With ωB97X-D3(BJ), we obtain for gaseous MgCpPh (name: (cyclopentadienyl)(phenyl)magnesium) a shortest Mg-C distance (center to ligand) of 2.074 Å, a longest Mg-C distance (center to ligand) of 2.314 Å and a C-Mg-Cp angle of 180 degrees.